First-principles data

compound & symmetry & case & functional & remark & result \\
\hline
orthorhombic InGaAl4P2As4 & Pmm2, No. 25 & superlattice with a 1 + 1 repeat & PBE+D3 & - & hole mass (harmonic mean over directions) 0.217 m_e \\
Al2LaSbO6 & P4/mmm & 2 + 2 superlattice & DFT (PBEsol) & doubtful & hole mass (harmonic mean over directions) 1.196 m_e \\
orthorhombic scandium orthotantalate (ScTaO4) & Cmmm, No. 65 & - & DFT (PBE) & - & hole mass (harmonic mean over directions) 2.156 m_e; shear modulus (Hill average) 93.89 GPa; Young's modulus (Hill average) 241.2 GPa; highest zone-centre vibration of the computed cell 790.2 cm⁻¹ \\
cubic strontium titanium trioxide & Pm-3m, No. 221 & - & DFT (PBE) & doubtful & hole mass (harmonic mean over directions) 1.140 m_e \\
monoclinic Cd2Hg2Zn2Se3S3 & Pc, No. 7 & superlattice with a 2 + 2 repeat & DFT (PBEsol) & doubtful: the gap is so narrow that the bands may be inverted & hole mass (harmonic mean over directions) 0.087 m_e \\
CsAgO & Cmcm & - & DFT (PBEsol) & - & hole mass (harmonic mean over directions) 0.655 m_e \\
trigonal MgCdZn2Te4 & P3m1, No. 156 & superlattice with a 1 + 1 repeat & DFT (PBEsol) & - & hole mass (harmonic mean over directions) 0.257 m_e \\
trigonal HfZrSn2S6Se2 & P3m1, No. 156 & superlattice with a 1 + 1 repeat & rev-vdW-DF2 & - & hole mass (harmonic mean over directions) 0.303 m_e \\
monoclinic Sn4TeSeS6 & C2, No. 5 & superlattice with a 1 + 1 repeat & DFT (PBEsol) & doubtful & hole mass (harmonic mean over directions) 0.716 m_e \\
tetragonal Rb2Li2SeS & P4mm, No. 99 & superlattice with a 1 + 1 repeat & DFT (PBEsol) & - & hole mass (harmonic mean over directions) 0.966 m_e \\
orthorhombic Cd2MgZnSeTe3 & Pmm2, No. 25 & superlattice with a 2 + 2 repeat & GLLB-SC & - & hole mass (harmonic mean over directions) 0.318 m_e \\
monoclinic In2IBr & C2/m, No. 12 & superlattice with a 2 + 2 repeat & DFT (PBE) & - & hole mass (harmonic mean over directions) 0.241 m_e \\